First-principles data

1. O vacancy with added 2 H near the interface of Al-doped HfO2/SiO2 on Si(001), 0.5 Å into the amorphous SiO2 from interface 2, the first interface of SiO2 with HfO2: r²SCAN (remark: one site in one model; includes a wider rearrangement of the stack; not checked against measurements) binding energy (positive if bound) relative to 2 separate atoms of interstitial H 2.4 Å into the amorphous SiO2 (Fermi level at mid-gap of Si) -0.76 eV, binding energy (positive if bound) relative to 2 separate atoms of interstitial H 2.4 Å into the amorphous SiO2 (Fermi level at the CBM of Si) -1.52 eV